Q: What does r²SCAN-D4/SMD//B3LYP-D4 give for the wet-chemical oxidation of the Ge-Si bond of the SiGe model cluster Ge(OH)3-SiH3 by AcOOH with HF in water (3 further explicit waters, etchant at 1 mol/L, its parts already together, multistep oxidation) (remark: this method missed its lab check)?
A: The Gibbs energy of the ninth transition state relative to the separated reactants (Ge-O forms, O-O breaks and 3 H transfers, 25 °C) is -3.4 kJ/mol and the relative Gibbs energy of the post-reaction complex (25 °C, separated reactants as zero) is -442.8 kJ/mol.